Calculated properties

ωB97X-D3(BJ) run on the gas-phase protolysis WF6 + HCl → WClF5 + HF finished: change in entropy from reactants to products at 298 K and 1 bar = 12.3 J/(mol K), ΔZPVE from reactants to products = 3.7 kJ mol⁻¹
ωB97X-D3(BJ) run on gas-phase reaction BBr3 + HI → BBr2I + HBr finished: change in entropy from reactants to products at 298 K and 1 bar = 9.3 J/(mol K), ΔZPVE from reactants to products = 0.9 kJ mol⁻¹
ωB97X-D3(BJ) run on gas-phase ligand exchange MoCp(CO)2(NO) + AlCl3 → MoCl(CO)2(NO) + AlCpCl2 finished: change in entropy from reactants to products at 298 K and 1 bar = 28.1 J/(mol K), ΔZPVE from reactants to products = -1.9 kJ mol⁻¹
ωB97X-D3(BJ) run on gas-phase H2 oxidative addition to the (acac)Ir fragment giving (acac)IrH2, acac: acetylacetonate finished: change in entropy from reactants to products at 298 K and 1 bar = -107.1 J/(mol K), ΔZPVE from reactants to products = 15.9 kJ mol⁻¹
ωB97X-D3(BJ) run on gas-phase abstraction Cu(iPr-amd) + H → Cu(CH3CH(CH3)NC(CH2)NCH(CH3)CH3) + H2, iPr-amd: N,N'-diisopropylacetamidinate finished: change in entropy from reactants to products at 298 K and 1 bar = 10.7 J/(mol K), ΔZPVE from reactants to products = -9.9 kJ mol⁻¹
ωB97X-D3(BJ) run on bimolecular gas-phase exchange BCl3 + AlH3 → BHCl2 + AlH2Cl finished: change in entropy from reactants to products at 298 K and 1 bar = 24.2 J/(mol K), ΔZPVE from reactants to products = 8.5 kJ mol⁻¹
ωB97X-D3(BJ) run on gas-phase reaction Hf(CH3O)3Cp + cyclo[OSiH2OSiH2] → Hf(OSiH2OSiH2OCH3)(CH3O)2Cp, second reactant: a molecular model of a siloxane ring of two Si; surface modeled: silica finished: change in entropy from reactants to products at 298 K and 1 bar = -181.4 J/(mol K), ΔZPVE from reactants to products = 8.5 kJ mol⁻¹
ωB97X-D3(BJ) run on bimolecular gas-phase exchange IrF6 + BH3 → IrHF5 + BH2F finished: change in entropy from reactants to products at 298 K and 1 bar = 46.6 J/(mol K), ΔZPVE from reactants to products = 2.9 kJ mol⁻¹
ωB97X-D3(BJ) run on gas-phase reaction CuI + N2H4 → Cu(NH2NH) + HI finished: change in entropy from reactants to products at 298 K and 1 bar = 4.8 J/(mol K), ΔZPVE from reactants to products = -17.1 kJ mol⁻¹
ωB97X-D3(BJ) run on gas-phase reaction WF6 + HOSiH2OSiH2OH → W(OSiH2OSiH2OH)F5 + HF, second reactant: a molecular model of a pair of neighbouring silanols; surface modeled: silica finished: change in entropy from reactants to products at 298 K and 1 bar = -15.3 J/(mol K), ΔZPVE from reactants to products = -5.4 kJ mol⁻¹
ωB97X-D3(BJ) run on vapor-phase conversion of CuCl into CuH(CH3)Cl via CH4 oxidative addition (remark: a species has a lower, rearranged form) finished: change in entropy from reactants to products at 298 K and 1 bar = -76.9 J/(mol K), ΔZPVE from reactants to products = -16.3 kJ mol⁻¹
ωB97X-D3(BJ) run on gas-phase reaction WO2Cl2 + N2H4 → WO2(NH2NH)Cl + HCl finished: change in entropy from reactants to products at 298 K and 1 bar = -16.7 J/(mol K), ΔZPVE from reactants to products = -11.3 kJ mol⁻¹
ωB97X-D3(BJ) run on the gas-phase reaction CoCp(CO) + Si(OH)2(OSiH3)2 → CoH(OSi(OH)(OSiH3)2)Cp(CO), second reactant: a molecular model of a geminal silanol; surface modeled: silica finished: change in entropy from reactants to products at 298 K and 1 bar = -225.0 J/(mol K), ΔZPVE from reactants to products = 4.3 kJ mol⁻¹
ωB97X-D3(BJ) run on gas-phase reaction RuO4 + Si(CH3)(OSiH3)3 → RuO3(OSi(OSiH3)3)(CH3), second reactant: a molecular model of a methyl; surface modeled: a low-k organosilicate (remark: a species has a lower, rearranged form) finished: change in entropy from reactants to products at 298 K and 1 bar = -168.0 J/(mol K), ΔZPVE from reactants to products = 6.9 kJ mol⁻¹
ωB97X-D3(BJ) run on the gas-phase protolysis SiBr4 + N2H4 → SiBr3NHNH2 + HBr finished: change in entropy from reactants to products at 298 K and 1 bar = 5.8 J/(mol K), ΔZPVE from reactants to products = -12.1 kJ mol⁻¹
ωB97X-D3(BJ) run on Ir(acac)(CO) + CH3OH → IrH(CH3O)(acac)(CO) (oxidative addition, gas phase), acac: acetylacetonate finished: change in entropy from reactants to products at 298 K and 1 bar = -167.3 J/(mol K), ΔZPVE from reactants to products = -1.5 kJ mol⁻¹
ωB97X-D3(BJ) (ωB97X-V for some structures) run on the gas-phase silylation Ru(Me-amd)2(CO)2 + Si2H6 → Ru(Me-amd)(SiH3)(CO)2 + SiH3N(C(CH3)(NCH3))(CH3), Me-amd: N,N'-dimethylacetamidinate finished: change in entropy from reactants to products at 298 K and 1 bar = 21.3 J/(mol K), ΔZPVE from reactants to products = 5.3 kJ mol⁻¹
ωB97X-D3(BJ) run on gas-phase reaction HfCpCl3 + cyclo[NHSiH2NHSiH2] → Hf(NHSiH2NHSiH2Cl)CpCl2, second reactant: a molecular model of a silazane ring of two Si; surface modeled: silicon nitride (remark: the new group bends back onto the metal, which a surface may not allow; a structure keeps a stray imaginary mode) finished: change in entropy from reactants to products at 298 K and 1 bar = -188.3 J/(mol K), ΔZPVE from reactants to products = 9.8 kJ mol⁻¹
ωB97X-D3(BJ) run on gas-phase reaction SiHCl3 + HCOOH → SiHCl2OCHO + HCl finished: change in entropy from reactants to products at 298 K and 1 bar = -9.4 J/(mol K), ΔZPVE from reactants to products = -11.0 kJ mol⁻¹
ωB97X-D3(BJ) run on the gas-phase abstraction MoOCl4 + SiH3 → MoOCl3 + SiH3Cl finished: change in entropy from reactants to products at 298 K and 1 bar = 29.7 J/(mol K), ΔZPVE from reactants to products = 8.0 kJ mol⁻¹
ωB97X-D3(BJ) (ωB97X-V for some structures) run on vapor-phase oxidative addition of NH3 at the metal center of Ru(dmbd)(CO)2 leading to RuH(dmbd)(NH2)(CO)2, dmbd: 2,3-dimethylbutadiene (remark: a species has a lower, rearranged form) finished: change in entropy from reactants to products at 298 K and 1 bar = -147.1 J/(mol K), ΔZPVE from reactants to products = 0.7 kJ mol⁻¹
ωB97X-D3(BJ) run on the gas-phase oxidative addition IrH(CO)3 + SiH2Cl2 → IrH2(SiHCl2)(CO)3 finished: change in entropy from reactants to products at 298 K and 1 bar = -179.1 J/(mol K), ΔZPVE from reactants to products = 7.1 kJ mol⁻¹
ωB97X-D3(BJ) run on the gas-phase ligand exchange Rh(acac)3 + BH3 → RhH(acac)2 + BH2OC(CH3)(CHC(CH3)(O)), acac: acetylacetonate finished: change in entropy from reactants to products at 298 K and 1 bar = 45.1 J/(mol K), ΔZPVE from reactants to products = 12.0 kJ mol⁻¹
ωB97X-D3(BJ) run on gas-phase oxidative addition Ir(EtCp) + CH4 → IrH(EtCp)(CH3) finished: change in entropy from reactants to products at 298 K and 1 bar = -157.3 J/(mol K), ΔZPVE from reactants to products = 2.0 kJ mol⁻¹
ωB97X-D3(BJ) run on gas-phase reaction Al(CH3)3 + H2O2 → Al(CH3)2(OOH) + CH4 finished: change in entropy from reactants to products at 298 K and 1 bar = -28.8 J/(mol K), ΔZPVE from reactants to products = 3.1 kJ mol⁻¹
ωB97X-D3(BJ) run on gas-phase silylation MoO2(acac)2 + Si2H6 → MoO2(SiH3)(acac) + SiH3OC(CH3)(CHC(CH3)(O)), acac: acetylacetonate (remark: a species has a lower, rearranged form) finished: change in entropy from reactants to products at 298 K and 1 bar = 39.0 J/(mol K), ΔZPVE from reactants to products = 4.6 kJ mol⁻¹
ωB97X-D3(BJ) run on bimolecular gas-phase exchange Co(CH2CHCH2)(CO)3 + Si2H6 → CoH(CO)3 + CH2CHCH2SiH2SiH3 finished: change in entropy from reactants to products at 298 K and 1 bar = 43.9 J/(mol K), ΔZPVE from reactants to products = -4.8 kJ mol⁻¹
ωB97X-D3(BJ) run on gas-phase protolysis Si(CH3)3(N(CH3)2) + HCOOH → Si(CH3)2(N(CH3)2)(OCHO) + CH4 finished: change in entropy from reactants to products at 298 K and 1 bar = -30.0 J/(mol K), ΔZPVE from reactants to products = -1.4 kJ mol⁻¹
ωB97X-D3(BJ) run on the gas-phase protolysis NbBr5 + HI → NbBr4I + HBr finished: change in entropy from reactants to products at 298 K and 1 bar = 7.4 J/(mol K), ΔZPVE from reactants to products = 1.3 kJ mol⁻¹
ωB97X-D3(BJ) run on gas-phase abstraction Ru(C2H5)Cp(CO)2 + H → Ru(CH3CH)Cp(CO)2 + H2 finished: change in entropy from reactants to products at 298 K and 1 bar = 29.9 J/(mol K), ΔZPVE from reactants to products = -11.4 kJ mol⁻¹
ωB97X-D3(BJ) run on the gas-phase ligand exchange NbF5 + Zn(C2H5)2 → Nb(C2H5)F4 + Zn(C2H5)F finished: change in entropy from reactants to products at 298 K and 1 bar = 7.9 J/(mol K), ΔZPVE from reactants to products = 1.0 kJ mol⁻¹
ωB97X-D3(BJ) run on reaction of Ti(CH3)Cl3 with SiH4 to form Ti(SiH3)(CH3)Cl2 and HCl in the gas phase finished: change in entropy from reactants to products at 298 K and 1 bar = 28.5 J/(mol K), ΔZPVE from reactants to products = -6.9 kJ mol⁻¹